crystal & space group & system & method & remark & result \\
\hline
Mn$_{2}$ZnC & P6$_{3}$/mmc & - & optB86b-vdW & doubtful: it includes the strain energy of another functional's geometry & energy of formation -0.1 eV per atom \\
Pb$_{6}$SSe$_{2}$Te$_{3}$ & P3m1 & P-on-Se substitution (site 2 of 2), 1 in 8 & PET-MAD-S 1.6 (machine-learned potential) & - & substitution energy 1.3 eV \\
YNiSiN(100) slab & P4/nmm & 5.4 Å film & PBEsol & - & work function 3.5 eV \\
CaMgAuIn & - & (110) surface slab, about 12 Å thick (on the ordered crystal's own axes), with Al for the outermost In & PBEsol & - & theoretical band gap 0.0 eV \\
Au9Sn & C2/m & - & HSE06 & doubtful: it includes the strain energy of another functional's geometry & energy of formation 0.0 eV per atom \\
BaSrPtGe & R3m & - & r²SCAN+SOC & - & density of states within about 0.4 eV of the Fermi level 0.738 states/eV per atom \\
Mg$_{2}$ZnTe$_{3}$(010) slab & Cc & 6.7 Å film & LDA & doubtful: it includes the strain energy of another functional's geometry & surface energy 0.5 J/m² \\
CoPdNi$_{2}$ & Cm & neutral Co antisite on the Pd site, 36-atom cell & PBEsol & - & density of states within about 0.4 eV of the Fermi level 1.236 states/eV per atom; spin polarisation near the Fermi level -64.93 %; largest spin moment on one atom 1.854 μB \\